PuCe2K2Se6 in C2/m by r2SCAN+rVV10 => minimum Pu–Se interatomic distance 2.89 angstrom, minimum Ce–Se interatomic distance 2.92 angstrom, minimum K–Se interatomic distance 3.32 angstrom
CuInSn in P21/m by r2SCAN meta-GGA => Cu–Cu nearest-neighbor distance 2.57 angstrom, minimum Cu–Sn interatomic distance 2.68 angstrom, minimum Cu–In interatomic distance 2.70 angstrom
Au2MgY in Fm-3m by r2SCAN meta-GGA => minimum Mg–Au interatomic distance 2.99 angstrom, minimum Y–Au interatomic distance 2.99 angstrom
PuCa3Li2O6 in C2/m by r2SCAN meta-GGA => minimum Pu–O interatomic distance 2.23 angstrom, minimum Ca–O interatomic distance 2.32 angstrom, minimum Li–O interatomic distance 2.34 angstrom
In4AuLa5 in P4/mmm by r2SCAN meta-GGA => minimum La–Au interatomic distance 3.26 angstrom, minimum La–In interatomic distance 3.44 angstrom
cesium hexachloroosmate(IV) in I4/mmm by r2SCAN+rVV10 => minimum Os–Cl interatomic distance 2.34 angstrom, minimum Cs–Cl interatomic distance 3.56 angstrom
Ti2Cs5S6 in C2/c by r2SCAN+rVV10 => minimum Ti–S interatomic distance 2.24 angstrom, minimum Cs–S interatomic distance 3.36 angstrom
PtTe2I in C2/m by r2SCAN+rVV10 => minimum Pt–Te interatomic distance 2.69 angstrom, minimum Te–I interatomic distance 3.47 angstrom
Zn2PdCa2 in Immm by r2SCAN meta-GGA => Zn–Zn nearest-neighbor distance 2.51 angstrom, minimum Pd–Zn interatomic distance 2.63 angstrom, minimum Ca–Pd interatomic distance 3.07 angstrom
GaCu6Ba2Si in R-3m by r2SCAN meta-GGA => minimum Cu–Si interatomic distance 2.32 angstrom, minimum Cu–Ga interatomic distance 2.52 angstrom, minimum Ba–Cu interatomic distance 3.26 angstrom
NpRb4Se5 in I4 by r2SCAN+rVV10 => minimum Np–Se interatomic distance 2.68 angstrom, minimum Rb–Se interatomic distance 3.30 angstrom
Mg3Au2Bi in P4/mmm by r2SCAN meta-GGA => minimum Mg–Au interatomic distance 2.82 angstrom, Bi–Bi nearest-neighbor distance 3.33 angstrom
Al3IrSc3Si2 in P-62m by r2SCAN meta-GGA => minimum Al–Si interatomic distance 2.57 angstrom, minimum Ir–Al interatomic distance 2.57 angstrom, minimum Sc–Ir interatomic distance 2.76 angstrom
Ga3RuTb in Pm-3m by r2SCAN meta-GGA => minimum Ru–Ga interatomic distance 2.65 angstrom, minimum Tb–Ga interatomic distance 2.95 angstrom
AcK3As2S8 in C2/c by r2SCAN+rVV10 => minimum As–S interatomic distance 2.13 angstrom, minimum Ac–S interatomic distance 3.00 angstrom, minimum K–S interatomic distance 3.14 angstrom
C26H20N2S6 in P-1 by r2SCAN+rVV10 => minimum C–H interatomic distance 1.08 angstrom, C–C nearest-neighbor distance 1.36 angstrom, minimum C–N interatomic distance 1.36 angstrom, minimum C–S interatomic distance 1.65 angstrom
barium orthotellurate in R-3 by r2SCAN meta-GGA => minimum Te–O interatomic distance 1.95 angstrom, minimum Ba–O interatomic distance 2.61 angstrom
GaTi2Zr in P4/mmm by r2SCAN meta-GGA => Ti–Ti nearest-neighbor distance 2.92 angstrom, minimum Zr–Ga interatomic distance 2.92 angstrom
CaGa3Ge in Cm by r2SCAN meta-GGA => minimum Ga–Ge interatomic distance 2.53 angstrom, Ga–Ga nearest-neighbor distance 2.54 angstrom, minimum Ca–Ge interatomic distance 3.15 angstrom
TaBaSbO6 in P-31c by r2SCAN meta-GGA => minimum Sb–O interatomic distance 1.99 angstrom, minimum Ta–O interatomic distance 2.00 angstrom, minimum Ba–O interatomic distance 2.73 angstrom
Sn3GaRh4Ca2 in P-4m2 by r2SCAN meta-GGA => minimum Rh–Ga interatomic distance 2.58 angstrom, minimum Rh–Sn interatomic distance 2.58 angstrom, minimum Ca–Sn interatomic distance 3.35 angstrom
Au2RhMg8 in C2/m by r2SCAN meta-GGA => minimum Mg–Rh interatomic distance 2.66 angstrom, minimum Mg–Au interatomic distance 2.74 angstrom
MnMo2Nb3 in Cmmm by r2SCAN meta-GGA => minimum Nb–Mn interatomic distance 2.76 angstrom, minimum Nb–Mo interatomic distance 2.76 angstrom
PdLiO2 in P-1 by r2SCAN meta-GGA => minimum Li–O interatomic distance 1.89 angstrom, minimum Pd–O interatomic distance 2.02 angstrom